Simulation summary

IrO2 (iridium oxide) in #136, lanthanum substituting for iridium; DFT-r2SCAN; q_Bader(La) 2.17 e; magnetic moment on the La atom 0 μ_B; relaxation volume 15.5 Å3; shortest La-O interatomic distance 2.18 Å
interstitial La in amorphous SnO2, charge q = +3, average of all cells; DFT-r2SCAN (remark: a learned potential made the glass); atoms-in-molecules charge of La at the migration TS 2.10 e; M_tot at the migration TS 0.0 μ_B; nearest-neighbour distance of La at the migration saddle point 2.20 Å; transition-state strain energy of the glass matrix for migration 6.50 eV
hexagonal lanthanum oxide, pair made of aluminum substituting for lanthanum and a hydrogen interstitial, defect charge of -1; DFT-r2SCAN; 2-atom average of the La net atomic charge (Bader) at 4.5 Å from the defect center 2.08 e; Bader atomic charge at a single La site (distance to defect centre: 4.7 Å) 2.08 e; Bader atomic charge at a single O site (distance to defect centre: 4.9 Å) -1.36 e; Bader atomic charge at a single O site (distance to defect centre: 5.4 Å) -1.44 e; Bader atomic charge at a single O site (distance to defect centre: 5.5 Å) -1.41 e; Bader atomic charge at a single La site (distance to defect centre: 6.3 Å) 2.08 e
AlSc in #221, lanthanum substituting for aluminum; DFT-r2SCAN; q_Bader(La) -0.20 e; magnetic moment on the La atom 0 μ_B; relaxation volume 24.2 Å3; shortest La-Sc interatomic distance 2.75 Å; shortest La-Al interatomic distance 3.20 Å